crystal	space group	case	theory	strain energy [meV atom⁻¹]	average in-plane stress (tensile positive) [GPa]
spinel Cr₂NiO₄	Fd3̄m, cubic	+4.5% biaxial strain in the (001) plane, other dimensions held	rigid-ion Morse (force field)	50.02	15.28